Calculated properties

Task: estimate the AM05 result for orthorhombic scandium(III) selenide (space group Pnma, #62) (remark: doubtful: it includes the strain energy of another functional's geometry).
Answer: ΔEf -1.70 eV atom⁻¹

Q: What does r2SCAN give for Hf3Zr3CN3 (space group P1)?
A: The lattice parameter a is 3.276 Å, the b-axis lattice constant is 5.590 Å and the c lattice constant is 8.119 Å.

Q: What does r2SCAN+SOC give for the (110) surface of BaIr8P4 (space group I4/m) (7.3 Å film)?
A: The computed band gap is 0.00 eV.

Task: estimate the MS1 result for tetragonal AuAgIn4 (space group P4/mmm, #123).
Answer: electronic DOS in a window of about ±0.4 eV centered on the Fermi energy 0.325 states/eV per atom

Task: estimate the r2SCAN result for Zr at the Hf position in rhombohedral Hf2V3Rh (space group R-3m, #166) (1 in 8).
Answer: lattice parameter a 5.136 Å, c lattice constant 12.73 Å, average distance from the impurity site to the 16 nearest atoms 3.063 Å and atomic volume change ΔΩ/Ω0 0.280 %

Q: What does r2SCAN give for monoclinic HfTa4C2N2 (space group C2/m, #12)?
A: The atomic volume is 12.1 Å³ per atom.

Task: estimate the r2SCAN result for Ag substituting for Au in Au3In4 (space group I-43d) (1 in 12) (remark: doubtful).
Answer: electronic DOS in a window of about ±0.4 eV centered on the Fermi energy 0.281 states/eV per atom

Task: estimate the RS-DDH result for C substituting for N in SrNbNO2 (space group P4mm) (1 in 8).
Answer: computed widest band gap in the vicinity of the Fermi level 1.729 eV, computed E_LUMO − E_HOMO 1.729 eV, net μ_spin per cell 1 μ_B and maximum site-projected spin moment 0.500 μ_B
Experimentally, undoped SrNbNO2 (phase not stated) has a band gap of 1.8 eV.

Task: estimate the rev-vdW-DF2 result for orthorhombic Ba5Pt2In (space group Fmmm, #69).
Answer: electronic DOS in a window of about ±0.4 eV centered on the Fermi energy 0.770 states/eV per atom

Task: estimate the DD-PBE0 result for Ru substituting for In in InSiTe3 (space group P-31m) (1 in 6) (remark: doubtful: the k-mesh, or the interpolation on it, may be too coarse).
Answer: net μ_spin per cell 1 μ_B and maximum site-projected spin moment 0.164 μ_B

Q: What does r2SCAN+SOC give for a (11-20) slab of rhombohedral Ag3Cu2Al2 (space group R3m, #160) (5.6 Å film)?
A: The work function Φ is 4.03 eV.

Q: What does SOGGA give for Hg substituting for Al in PdAl2 (space group Fm-3m) (1 in 32) (remark: doubtful)?
A: The electronic DOS in a window of about ±0.4 eV centered on the Fermi energy is 0.350 states/eV per atom.

Q: What does PBEsol give for a (100) slab of tetragonal ordered Cd0.6Zn0.4S0.6Te0.4 (space group I-4m2, #119) (4.2 Å film)?
A: The E_vac − E_CBM is 3.62 eV.

Q: What does r2SCAN give for a (11-20) slab of rhombohedral Pt2CuZn (space group R-3m, #166) (4.1 Å film)?
A: The work function Φ is 4.88 eV.

Q: What does TM give for Se at the O position in orthorhombic Sc3IrO (space group Cmcm, #63) (1 in 6) (remark: doubtful: it includes the strain energy of another functional's geometry)?
A: The substitution energy E_sub is 4.59 eV.

Q: What does WC give for a neutral vacancy on the F sublattice (5-fold site) in tetragonal Cs2ZnF5 (space group P4/mmm, #123) (32-atom cell)?
A: The electronic DOS in a window of about ±0.4 eV centered on the Fermi energy is 0.528 states/eV per atom.

Task: estimate the HSE06 result for the (100) surface of BaAl2S4 (space group P4/nbm) (11.5 Å film).
Answer: E_vac − E_VBM 6.87 eV

Q: What does MACE-MPA-0 (machine-learned potential) give for Sb substituting for Sn (next to 5 S and 1 Te) in Sn4S6SeTe (space group Cm) (1 in 8)?
A: The substitution energy E_sub is 0.72 eV.

Task: estimate the PBEsol result for the (100) surface of U2Ir2Sn (space group P4/mbm) (3.8 Å film).
Answer: electronic DOS in a window of about ±0.2 eV centered on the Fermi energy 2.080 states/eV per atom, spin polarization P close to the Fermi level 55.65 % and maximum site-projected spin moment 1.500 μ_B

Task: estimate the HSE06 result for a (100) slab of tetragonal Ru3RhAl4 (space group I4/mmm, #139) (8.4 Å film).
Answer: work function Φ 4.82 eV

Q: What does PBEsol give for orthorhombic Ga9Al17PbP18As9 (space group Imm2, #44) (remark: doubtful)?
A: The maximum site-projected spin moment is 0.016 μ_B.

Task: estimate the PET-OMAD-S (machine-learned potential) result for Hf substituting for Y (18-fold site) in YPd3AuB (space group P6/mmm) (1 in 6).
Answer: substitution energy E_sub 1.46 eV

Task: estimate the PBEsol result for BaS2O (space group Aea2).
Answer: atomic volume 25.9 Å³ per atom

Task: estimate the r2SCAN+rVV10 result for W2Ru3Ni (space group P1).
Answer: electronic DOS in a window of about ±0.4 eV centered on the Fermi energy 1.006 states/eV per atom

Task: estimate the r2SCAN result for Co8Ga7Ni (space group Fd-3m) (far pair) (remark: doubtful).
Answer: net μ_spin per cell 6.714 μ_B

Task: estimate the r2SCAN result for Ir at the Sn position in Cr3Si-type Mo3Sn (1 in 8).
Answer: lattice parameter a 5.079 Å, average distance from the impurity site to the 12 nearest atoms 2.785 Å and atomic volume change ΔΩ/Ω0 -0.863 %

Task: estimate the LDA result for Mg10NiRh7Bi2 (space group Imm2) (middle pair).
Answer: electronic DOS in a window of about ±0.4 eV centered on the Fermi energy 0.539 states/eV per atom

Q: What does PET-MAD-S 1.6+D3(BJ) (machine-learned potential) give for rhombohedral Al6AsP5 (space group R3, #146)?
A: The polycrystalline shear modulus in the Voigt-Reuss-Hill approximation is 47.16 GPa, the VRH Young's modulus is 118.7 GPa, the second-order elastic constant C11 is 150.7 GPa, the second-order elastic constant C12 is 54.84 GPa, the second-order elastic constant C13 is 37.19 GPa and the second-order elastic constant C33 is 175.7 GPa.

Q: What does HSE06 give for orthorhombic Sc6ZnCd4Si (space group Amm2, #38)?
A: The atomic volume is 20.7 Å³ per atom.

Task: estimate the r2SCAN result for a neutral Hf vacancy in Mg3Hf3Zr (space group P63/m) (28-atom cell, from the pure elements).
Answer: formation energy E_f 1.94 eV

Task: estimate the HSE06 result for a film with its surfaces parallel to the (001) planes of TiGe (about 9 Å thick, with Si for the outermost Ti).
Answer: computed band gap 0.00 eV

Q: What does PET-OMat-S (machine-learned potential) give for monoclinic CrRhPt4 (space group Cm, #8)?
A: The incompressibility is 213 GPa.